{"compound": "β-Si3N4", "space_group": "P63/m", "system": "Y on Si's site, charge -2, spin 1/2, about Cs symmetry, nucleus: N with 3 Si at 1.71 to 1.76 Å, 3.25 Å from the atom with the most spin", "method": "PBEsol on HSE06 geometries", "remark": "this charge is never the stable one", "isotropic ¹⁴N hyperfine coupling a [MHz]": 43.5, "axial ¹⁴N hyperfine coupling b (A∥ = a + 2b) [MHz]": 1.87, "quadrupole coupling eQVzz/h of ¹⁴N [MHz]": -1.84, "net spin on the atom (in its Voronoi cell) [electrons]": 0.070}